Calculated properties

| formula | symmetry | system | theory | result |
|---|---|---|---|---|
| C5H4N2O3S2 | P-1 | at 1.5 GPa | rVV10 | lowest optical phonon at the zone centre (negative if imaginary) 71.70 cm⁻¹ |
| Bi2GaIn | Pmm2 | - | PBEsol | lowest optical phonon at the zone centre (negative if imaginary) 16.49 cm⁻¹ |
| hcp Mg | P63/mmc | - | r2SCAN | lowest optical phonon at the zone centre (negative if imaginary) 133.6 cm⁻¹ |
| Cs2CdTiO4 | I-4 | - | PBEsol | lowest optical phonon at the zone centre (negative if imaginary) 37.87 cm⁻¹; mean electronic relative permittivity 3.697; long-wavelength refractive index (mean over directions) 1.923; birefringence (extraordinary less ordinary index) -0.049 |
| Ti4ZnCd | Pmmn | - | r2SCAN | lowest optical phonon at the zone centre (negative if imaginary) 75.65 cm⁻¹ |
| tetragonal TiCaO3 | - | -0.75% uniaxial strain along [110] | r2SCAN | lowest optical phonon at the zone centre (negative if imaginary) -103.4 cm⁻¹ |
| Ni9Pd2Co | P4/mmm | - | MACE-MPA-0 (machine-learned potential) | lowest optical phonon at the zone centre (negative if imaginary) 99.95 cm⁻¹ |
| NbNaO3 | Pm-3m | at 8 GPa | r2SCAN | lowest optical phonon at the zone centre (negative if imaginary) -160.8 cm⁻¹ |
| Cd5HgSe4Te2 | P3m1 | - | r2SCAN | lowest optical phonon at the zone centre (negative if imaginary) 17.82 cm⁻¹ |
| Ta3ZrC4 | C2/m | - | PET-OMAD-S (machine-learned potential) | lowest optical phonon at the zone centre (negative if imaginary) 103.9 cm⁻¹ |
| BaAg2Ge3 | P6/mmm | - | SevenNet-l3i5 (machine-learned potential) | lowest optical phonon at the zone centre (negative if imaginary) -54.11 cm⁻¹ |
| MoHf4 | R-3m | - | PBEsol | lowest optical phonon at the zone centre (negative if imaginary) 75.04 cm⁻¹ |